At the r2SCAN+rVV10 level, a Tm2O2S (0001) (P-3m1)/Ag3PS4 (010) (Pmn21) junction shows a work of interfacial separation of 0.658 J/m^2, a minimum distance across the interface d_min of 2.32 Å and an interface dipole of -0.734 eV.

According to r2SCAN+rVV10, I4/mcm CuAl2(211) on F-43m AlSb(110) has a minimum distance across the interface d_min of 2.37 Å and an interface dipole of -0.175 eV.

At the r2SCAN+rVV10 with HSE06 band edges level, the 1L-MoTe2/Zr (0001) interface (remark: this method failed a lab check: a barrier's change between two contacts, against spectra) shows a barrier height Φ_Bn of 0.584 eV and a barrier height Φ_Bp of 0.792 eV.

At the HSE06 with r2SCAN's spin-orbit shift level, PtSTe on Mo0.25W0.75S2 shows a computed bandgap of Mo0.25W0.75S2 of 2.05 eV and a computed bandgap of PtSTe of 1.23 eV.

At the r2SCAN with HSE06 band edges level, TiSi/SiGe (110) shows a barrier height Φ_Bn of 0.633 eV and a barrier height Φ_Bp of 0.401 eV.

According to r2SCAN+rVV10, a RuO2 (110) (P42/mnm)/Ag (100) (Fm-3m) junction, lattice match 2 has a work of interfacial separation of 1.46 J/m^2, a minimum distance across the interface d_min of 2.14 Å and a contact potential difference of 1.20 eV.

At the r2SCAN+rVV10 level, a ZrAl3 (001) (I4/mmm)/In2O3 (110) (Ia-3) junction shows a minimum distance across the interface d_min of 1.85 Å and an interface dipole of 0.337 eV.

At the r2SCAN+rVV10 level, P63/mmc Zr(0001) on Cc Ga2S3(010) shows a minimum distance across the interface d_min of 2.50 Å.

According to r2SCAN+rVV10, the 1L-ZrSe2/PdTe2 interface has an ideal work of separation (unrelaxed) of 0.276 J/m^2, a vertical separation d_z at the interface of 3.33 Å, a contact work function of 4.79 eV and a vacuum level (VL) shift due to the added sheet of 0.416 eV.

At the r2SCAN+rVV10 level, a Pt (111) (Fm-3m)/Al (111) (Fm-3m) junction shows a work of interfacial separation of 5.51 J/m^2, a minimum distance across the interface d_min of 2.52 Å and a contact potential difference of 1.71 eV.

At the r2SCAN+rVV10 level, Im-3m W(110) on Pmc21 AlGaN2(010) [wurtzite (10-10)], fit 2 (remark: this method failed a lab check: work of separation) shows a work of interfacial separation of 3.29 J/m^2.

At the r2SCAN+rVV10 level, a CaF2 (110) (Fm-3m)/CaSnO3 (010) (Pnma) junction, lattice match 2 shows a work of interfacial separation of 1.15 J/m^2, a minimum distance across the interface d_min of 2.08 Å and an interface dipole of -1.26 eV.

According to r2SCAN+rVV10 with HSE06 band edges, a CoSi2 (111) (Fm-3m) contact on NaH (100) (Fm-3m) (remark: this method failed a lab check: a barrier's change between two metals on one substrate) has a barrier height Φ_Bn of 1.81 eV and a barrier height Φ_Bp of 3.09 eV.

According to r2SCAN+rVV10, I4/m Ti5Te4(110) on Fm-3m KCl(100) has a minimum distance across the interface d_min of 2.63 Å and an interface dipole of 1.16 eV.

According to r2SCAN+rVV10, P4/mmm TiAl(101) on P63/mmc Ta2AlC(0001) has a work of interfacial separation of 4.68 J/m^2, a minimum distance across the interface d_min of 2.66 Å and a contact potential difference of -0.714 eV.

At the r2SCAN level, La on amorphous HfSiO4 (remark: a learned potential made the glass; this method failed a lab check: effective work function on HfO₂) shows an effective work function of 3.73 eV.

According to r2SCAN with HSE06 band edges, Pd2Si/InGaAs2 (001) (remark: this method failed a lab check: a barrier's change between two contacts on one III–V crystal; this method failed a lab check: a barrier's change between two nitrides or other such compounds on Si or Ge) has a barrier height Φ_Bn of -0.0101 eV and a barrier height Φ_Bp of 0.529 eV.

According to r2SCAN+rVV10 with HSE06 band edges, I-42d CuInS2(110) on Fm-3m K2Se(110) has a valence-band edge of CuInS2 above that of K2Se of 1.10 eV and a conduction-band edge of CuInS2 above that of K2Se of -0.676 eV.

At the r2SCAN+rVV10 with HSE06 band edges level, CaCl2 (010) (Pnnm) deposited on SiB3 (100) (Imma), lattice match 2 shows a valence-band edge of CaCl2 above that of SiB3 of -2.43 eV and a conduction-band edge of CaCl2 above that of SiB3 of 2.42 eV.

At the r2SCAN+rVV10 with HSE06 band edges level, the 1L-Sb2Te3/HfTe2 interface (remark: this method failed a lab check: a barrier's change between two contacts, against spectra) shows a barrier height Φ_Bn of 0.371 eV and a barrier height Φ_Bp of 0.363 eV.

At the r2SCAN level, VW (Pm-3m) shows a mean atomic volume of 14 Å³ per atom.

When BeAl2O4 (Pnma) is measured, the bulk modulus is 242 GPa. At the r2SCAN level, olivine-type BeAl2O4 shows a compression modulus of 236 GPa.

According to r2SCAN+rVV10 with HSE06 band edges, Im-3m K(100) on Fm-3m LiF(100) (remark: this method failed a lab check: a barrier's change between two metals on one substrate) has a barrier height Φ_Bn of 3.91 eV and a barrier height Φ_Bp of 7.94 eV.

According to r2SCAN+rVV10, a BaNbO3 (110) (Pm-3m)/AlWO4 (20-1) (C2/m) junction has a minimum distance across the interface d_min of 1.94 Å and an interface dipole of -2.69 eV.